compound	case	method	remark	result
cubic diamond (carbon)	ruthenium on a lattice site, neutral, 1e20 defects/cm³	HSE06 (partly with r²SCAN force constants) + T-matrix and Boltzmann transport	the same calculation in r2SCAN missed its lab check; from a small supercell, whose images affect the defect strongly	mean phonon-defect scattering rate from the force-constant change alone (4 THz) 0.14 ns⁻¹; mean phonon-defect scattering rate from the force-constant change alone (6 THz) 0.74 ns⁻¹; mean phonon-defect scattering rate from the force-constant change alone (8 THz) 2.6 ns⁻¹; mean phonon-defect scattering rate from the force-constant change alone (12 THz) 33 ns⁻¹; mean phonon-defect scattering rate from the force-constant change alone (16 THz) 160 ns⁻¹; mean phonon-defect scattering rate from the force-constant change alone (24 THz) 99 ns⁻¹
amorphous In-Ga-Zn oxide (In:Ga:Zn = 2:1:1)	In atom (with a share of the trapped electrons; neighbours O at 2.13, 2.22, 2.26 and 2.29 Å; nearest metal In at 2.87 Å; 1.71 Å from the defect) at an O vacancy (charge 0; the missing O was bonded to 3 In; nearest metals In at 1.7 Å, In at 1.9 Å, In at 2.3 Å, In at 3.1 Å and Ga at 3.3 Å)	r²SCAN	not checked against measurements; a learned potential made the glass; with the core hole its sign may differ	initial-state In 1s binding-energy shift (relative to its element's mean in the defect-free film) 0.28 eV; initial-state In 1s binding-energy shift (relative to the same atom without the defect) 0.24 eV
amorphous Si2N2O with 1.7 NH2, 3.4 OH and 3.4 NH per nm²	reaction N-H* + PH2(tBu) → N-PH(tBu)* + H2 (PH2(tBu) = (tert-butyl)phosphine), 1.18 nm² cell	ωB97M-V//r²SCAN+rVV10	not checked against measurements; its edge-sharing tetrahedra may be unusually reactive; one patch of a glass that a learned potential made; the slab has a lower form	reaction energy (from the separated reactants to the separated products) -0.09 eV
amorphous Al2O3 surface with an OH density of 7.2 nm⁻²	reaction [C3H7O]* + Mo(CO)6 → [C3H7O]Mo(CO)5* + CO at a full inhibitor layer of isopropanol (bound by iPrOH + OH* → C3H7O* + H2O; 3.6 per nm²), 1.11 nm² cell, gas at 10 Pa	transition-state theory on rev-vdW-DF2//r²SCAN+rVV10	not checked against measurements; one patch of a glass that a learned potential made; the slab has a lower form; with estimated vibrations	log10 of the net rate per site in s⁻¹, ignoring competing reactions (150 °C) -18.8; log10 of the net rate per site in s⁻¹, ignoring competing reactions (250 °C) -15.2; log10 of the net rate per site in s⁻¹, ignoring competing reactions (350 °C) -12.8
borophosphosilicate glass with three B and two P to 14 Si (modelled as Si28B6P4O75)	reaction Si-O + H2O → Si-OH + H-O of one molecule with one Si-O bond, at one 1.62 Å bond picked as typical, with the attacked Si bonded to 4 O, and the leaving O to 2 Si at an angle of 143° to the bond	PBE0-D3(BJ) on r²SCAN+rVV10 geometries	not checked against measurements; the glass is a bond-switching model	energy of the molecule beside the bond before it reacts (relative to the free gas and the empty glass) -0.22 eV
gaseous Ir(allyl)(CO)3	-	ωB97M-V//PBE0-D3(BJ)	-	ground-state spin multiplicity 1
SrTiO3 (perovskite)	(110) film clamped to the lattice of SrNbO3, space group Cc	r²SCAN+rVV10	not checked against measurements	calculated band gap 2.6 eV
low-density non-crystalline InGaZnO4 (mass density 5.24 g/cm³)	Ga atom (with a share of the trapped electrons; neighbours O at 1.85, 1.91 and 1.93 Å; nearest metal In at 2.60 Å; 2.54 Å from the defect) at interstitial H (charge -1; as a hydroxyl; nearest metals Ga at 2.5 Å, In at 2.6 Å, In at 2.8 Å, In at 2.8 Å and In at 3.1 Å)	HSE06 ΔSCF on r²SCAN geometries	not checked against measurements; a learned potential made the glass; metals trap two of the electrons, and in HSE06 such forms are almost never as stable as charge +1; without the cell's charged background, about 0.2 eV higher per unit of positive charge	core-level Ga 2p binding-energy shift (relative to its element's mean in the defect-free film) -0.16 eV
cleavage of a bond to H in BH2N(C(CH3)(NCH3))(CH3)* forming BHN(C(CH3)(NCH3))(CH3)* and H* on ruthenium (10-15)	-	rev-vdW-DF2	this method missed its lab check	activation barrier from the adsorbed reactant 0.13 eV; energy of the transition state relative to the gas-phase reactant -3.49 eV
wurtzite-structure ZnO with 66.7% of its cation sites occupied by Mg	(0001) film at 0% biaxial strain, one quasi-random Mg32Zn16O48 cell, uniform polarization reversal through the layered hexagonal structure	HSE06 on r²SCAN+rVV10 geometries	-	calculated band gap (at the transition state) 4.4 eV
ionizing collision of an electron with a free NbF2Cl2 molecule producing NbF2Cl + Cl⁺ + 2e	-	PBE0-D3(BJ)//ωB97X-D3(BJ)	not checked against measurements	thermochemical threshold energy at 0 K 17.06 eV
Mo(OH) adsorbate on Mo(111)	-	rev-vdW-DF2	this method missed its lab check	formation energy (against Mo(s), H2O(g) and H2(g)) -1.39 eV
Be–Na pair (neutral atoms, isolated)	lowest electronic state found, head-on collision, by centre-of-mass energy	scalar-relativistic LDA	not checked against measurements	distance of closest approach (at 1000 eV) 0.209 Å; distance of closest approach (at 3000 eV) 0.1112 Å
surface step CH3C(C)C(CH)CH3(ads) → CH3C(C)CCH3(ads) + CH(ads) on CsCl-structured RuSi(110) with mixed Ru/Si termination	-	r²SCAN+rVV10//rev-vdW-DF2	not checked against measurements	reaction energy (each species adsorbed separately) 0.48 eV
gaseous SiCpH2⁺	singlet, cation of: (cyclopentadienyl)dihydridosilicon	ωB97X-D3(BJ)	-	shortest Si-C distance (center to ligand) 1.929 Å; longest Si-C distance (center to ligand) 2.975 Å; Si-H distance (center to ligand) 1.473 Å; smallest Cp-Si-H angle 92 degrees; largest Cp-Si-H angle 148 degrees; H-Si-H angle 120 degrees
one I-for-Si substitution 2.7 Å deep in IrSi(011) with Si termination	axes b < a < c	BEEF-vdW on rescaled rev-vdW-DF2 geometries	the same calculation in rev-vdW-DF2 missed its lab check on pure metals; a whole plane shifted sideways, so it may depend on the slab's size; reference state: a whole plane shifted sideways, so it may depend on the slab's size	segregation energy (from the like site 4.5 Å deep, negative if this site is favored) 0.54 eV